Simulation summary

With HSE06+BSE, we obtain for zinc-blende ZnS (space group F-43m) (-2% biaxial strain in the (111) plane) a refractive index at 589 nm with excitons of 2.592. As measured, unstrained ZnS (β, F-43m) has a refractive index of 2.3 (300 K). Calculations on TiInSn (space group Cmcm) with HSE06 yield a volume of 20.5 Å³ per atom. Calculations on InAl4GaN6 (space group Cm) with PET-OMAD-S (machine-learned potential) yield a bulk modulus of 182 GPa. With LDA, we obtain for Ca4PCl5 (space group C2/m) (ε = +2% along [100], all other strain components zero) a calculated smallest direct gap of 1.817 eV.